First-principles data

According to HSE06 on r2SCAN geometries, a Zn atom (bonded to 4 O; 3.85 Å from the defect) at an O vacancy holding one H (charge -1; as H on metal; the missing O was bonded to 3 In and 1 Zn; nearest metals In at 2.1 Å, Zn at 2.3 Å, In at 2.5 Å, In at 2.8 Å and Ga at 3.0 Å) in amorphous InGaZnO$_{4}$ (remark: such values missed their lab check; a learned potential made the glass; it may ionize in a larger cell; metals trap two of the electrons, and in HSE06 such forms are almost never as stable as charge +1; includes a lasting rearrangement of the glass) has a C_Q (e²qQ/h) of ⁶⁷Zn of -26.5 MHz.